Simulation summary

| compound | symmetry | system | theory | remark | result |
|---|---|---|---|---|---|
| Sr16Co7ScNb8O48 | Fm-3m | (111) surface, no spin | r²SCAN+U | - | E_surf 1.78 J m-2 |
| Cu2HgSiTe3S | Cm | - | r²SCAN+rVV10 | - | average volume per atom 25.3 A^3/atom |
| tetragonal VMo2O6(1 0 1) surface | P4_2/mnm, #136 | - | DFT (r2SCAN) | - | E_surf 1.27 J m-2 |
| monoclinic BaP2(0 1 0) surface | P2_1/c, #14 | - | DFT (r2SCAN) | - | E_vac − E_VBM 2.66 eV |
| monoclinic Tb4Ag4Al8H | P2, #3 | ISPIN = 1 | DFT (r2SCAN) | - | ρ 6.70 g/cm3; Fermi-level density of states 0.302 per eV per atom |
| monoclinic Tl2BiSbTe4(0 0 1) surface | P2/m, #10 | - | r²SCAN+rVV10 | - | E_surf 0.32 J m-2 |
| orthorhombic La3PtSn | Pnma, #62 | - | DFT (r2SCAN) | - | net spin moment 0.00 Bohr magnetons per atom |
| cubic V2WRe(2 2 1) surface | Fm-3m, #225 | - | DFT (r2SCAN) | - | E_vac − E_F 4.19 eV |
| beta1-K2UF6(10-10) surface | - | - | r²SCAN+rVV10 | - | E_vac − E_VBM 3.86 eV |
| orthorhombic EuLu2O4 | Pnma, #62 | - | the free ion's multiplets | - | μ_eff (free f ion, 300 K) 7.9 Bohr magnetons |
| tetragonal CuZn2AlO4 | I-42m, #121 | - | hybrid DFT (HSE06) | - | calculated energy gap 1.19 eV |
| hexagonal PrMg5 | P6/mmm, #191 | - | revTPSS | - | ΔH_f -0.06 eV atom⁻¹ |
| Co2TiGa | Fm-3m | (210) surface | DFT (r2SCAN) | - | E_surf 2.66 J m-2 |
| Ca8CrMo15O32 | C2/m | - | r²SCAN+U | - | ΔH_f -2.37 eV atom⁻¹ |
| zircon-type HfSiO4 | - | - | hybrid DFT (HSE06) | - | calculated minimum direct energy gap 7.66 eV |
| monoclinic Ti8ON3 | C2/m, #12 | - | r²SCAN+rVV10 | - | net spin moment 0.00 Bohr magnetons per atom |
| triclinic Sr4CaMg4Co3(PO4)8 | P1, #1 | - | r²SCAN+U | the magnetic order is undecided | largest atom-resolved magnetic moment 2.62 Bohr magnetons; spontaneous magnetization 0.06 T; energy gain of the FM state over the most stable alternative spin configuration -1 meV per magnetic atom |
| triclinic Rb7Na4AgCe4F24 | P1, #1 | - | r²SCAN+U | - | average volume per atom 18.3 A^3/atom |
| monoclinic Ba7NiTa16O48 | Cm, #8 | - | B3LYP | - | average volume per atom 15.9 A^3/atom |
| tetragonal MgCdSi2P4 | I-4, #82 | B-for-Si substitution | r²SCAN, against HSE06's band edges | - | donor energy level below the bottom of the conduction band 1.55 eV; deepest defect level measured from the nearest band edge 0.56 eV; acceptor level above the VBM 0.56 eV; classical capture barrier height in the configuration coordinate diagram 4.14 eV; E_peak of the acceptor emission 1.53 eV |
| tetragonal La2MgSi2(3 1 0) surface | P4/mbm, #127 | - | DFT (r2SCAN) | - | E_vac − E_F 3.21 eV |
| monoclinic Hg2Ge2AsP3 | C2, #5 | - | hybrid DFT (HSE06) | - | calculated minimum direct energy gap 0.48 eV; calculated energy gap including spin-orbit interaction 0.46 eV |
| monoclinic SiBr2Cl2(2 1 -2) surface | P2_1/c, #14 | - | r²SCAN+rVV10 | - | E_surf 0.10 J m-2 |
| orthorhombic HfTiO4(1 1 1) surface | P2_12_12, #18 | - | HSE06, as a correction to r²SCAN | about 0.6 eV more on a face of like energy | depth of the HSE06 conduction band minimum below the vacuum level 4.08 eV; IP (HSE06) 8.46 eV |
| hexagonal NdAuIn | P-62m, #189 | - | DFT (r2SCAN) | - | ΔH_f -0.85 eV atom⁻¹ |
| tetragonal Li2PrGe2 | I4/mmm, #139 | - | DFT (r2SCAN) | - | bulk modulus B 52 GPa |
| monoclinic Al35SiAs18P18 | Pm, #6 | - | r²SCANh | - | calculated energy gap 0.00 eV |
| orthorhombic Sc2SbSe(0 1 2) surface | Pmmn, #59 | - | r²SCAN+rVV10 | - | E_vac − E_F 3.17 eV |
| tetragonal AgCuCdGeSe4 | I-4, #82 | - | hybrid DFT (HSE06) | - | calculated energy gap 0.82 eV |
| Pd6SnSbTe | I4mm | - | DFT (r2SCAN) | - | shear elastic modulus 38 GPa; E 102 GPa |
| CaIn5O8 | P4332 | - | DFT (r2SCAN) | - | shear elastic modulus 45 GPa; E 123 GPa |
| grossite (CaAl4O7) | - | (1 0 0) facet | DFT (r2SCAN) | - | r²SCAN adsorption energy E_ads of molecularly adsorbed H2 -0.08 eV |